pristine surface of amorphous Al2O3, surface O atom (bonded to 2 Al, and to Al of the adsorbate; 0.3 Å below the adsorbate-free surface's top heavy atom) beside intact adsorbed AlCl3, 0.90 nm⁻² coverage | HSE06 ΔSCF on r²SCAN+rVV10 geometries (remark: its lab check passed, but had no case like this; one small patch, and a learned potential made the glass; partly dissociated, with a bond stretched by over 18%; a bond of the surface opens) | BE(O 1s) relative to E_vac of the surface prior to adsorption (single-line experimental calibration): 537.40 eV | O 1s binding energy shift relative to the substrate peak: 0.58 eV
hydroxyl-covered monoclinic HfO2(-111) with OH densities of 2.3 nm⁻² (terminal) and 2.3 nm⁻² (bridging), surface O atom (bonded to 3 Hf, and to Hf of the adsorbate; 1.3 Å below the adsorbate-free surface's top heavy atom) beside the adsorbed product of the step O-Hf(OtBu)3* + H2O → O-Hf(OH)(OtBu)2* + tBuOH (earlier: Hf(OtBu)4 binds at O-H and loses OtBu as tBuOH), 0.76 nm⁻² coverage | HSE06 ΔSCF on r²SCAN+rVV10 geometries (remark: its lab check passed, but had no case like this; the product may have lower forms) | BE(O 1s) relative to E_vac of the surface prior to adsorption (single-line experimental calibration): 535.36 eV | O 1s binding energy shift relative to the substrate peak: 0.16 eV